- CsVAs2O7 (space group C2): r2SCAN (remark: doubtful) conduction-band effective mass 6.65 m0
- Zr3TiO8 (space group P-43m): TM (remark: doubtful) conduction-band effective mass 2.78 m0
- CLu<sub>2</sub>N<sub>2</sub>O<sub>2</sub> (space group P6<sub>3</sub>/mmc): SCAN conduction-band effective mass 0.62 m0
- ordered Hf<sub>0.75</sub>Zr<sub>0.25</sub>O<sub>2</sub> (space group I-42m), +2% (001) biaxial strain: r2SCAN conduction-band effective mass 0.85 m0
- Ba<sub>2</sub>O<sub>6</sub>SnTi (space group P4/mmm): PBEsol+U conduction-band effective mass 0.40 m0
- C8H5ClN4 (space group P-1), at 4.5 GPa: r2SCAN+D3(BJ)-ATM conduction-band effective mass 1.18 m0
- Mg<sub>6</sub>O<sub>8</sub>Sn (space group Fm-3m), +1.5% (001) biaxial strain: PBEsol conduction-band effective mass 0.33 m0
- Cd<sub>3</sub>STe<sub>2</sub> (space group Imm2), in the Hg<sub>3</sub>STe<sub>2</sub> lattice: r2SCAN conduction-band effective mass 0.10 m0